Simulation summary

DFT-r2SCAN predicts that Mg2Rh3Al5 (No. 166) has a shear modulus G of 50 GPa and an E of 133 GPa.

r2SCAN+rVV10 gives Ca2Ti3O8 (No. 12) a shear modulus G of 59 GPa and an E of 155 GPa.

DFT-r2SCAN predicts that SrCa2Zn4ON4 (No. 160) has a shear modulus G of 84 GPa and an E of 207 GPa.

DFT-r2SCAN gives SrFe2S3 (No. 26) a shear modulus G of 15 GPa and an E of 39 GPa.